Calculated properties

Ba1 Sb1 Y1 (P4/nmm, No. 129) was studied in LDA (remark: doubtful: it includes the strain energy of another functional's geometry), where its enthalpy of formation equals -0.85 eV atom⁻¹. Au2 S3 Se1 Si1 Sr1 (P1, No. 1) was studied in r²SCAN, where its enthalpy of formation equals -0.92 eV atom⁻¹. Be1 Cl3 Cs1 (C2/m, No. 12) was studied in PBEsol, where its enthalpy of formation equals -1.79 eV atom⁻¹. hexagonal ZrO was studied in revTPSS (remark: doubtful: it includes the strain energy of another functional's geometry), where its enthalpy of formation equals -2.76 eV atom⁻¹. ZnInSn (P4/nmm) was studied in rev-vdW-DF2, where its enthalpy of formation equals 0.10 eV atom⁻¹. Within r²SCAN, Ag1 Cu1 In2 S2 Te2 (C2, No. 5) is found to have an enthalpy of formation of -0.46 eV atom⁻¹. Ge7 Si1 (R3m, No. 160) was studied in PBEsol, where its enthalpy of formation equals 0.01 eV atom⁻¹. Within r2SCAN+D3(BJ), Hg2 S1 Se3 Te2 (Cm, No. 8) is found to have an enthalpy of formation of -0.13 eV atom⁻¹. Within HSE06, Al2 Au1 Pd1 Ta2 (C2/m, No. 12) is found to have an enthalpy of formation of -0.42 eV atom⁻¹. Within r2SCAN+D3(BJ), Zr3PtSe8 (P-3m1) is found to have an enthalpy of formation of -1.29 eV atom⁻¹. Within PBEsol, NaBSiS4 (I-4) is found to have an enthalpy of formation of -0.71 eV atom⁻¹. BaAg3In (I4mm) was studied in PBEsol, where its enthalpy of formation equals -0.20 eV atom⁻¹.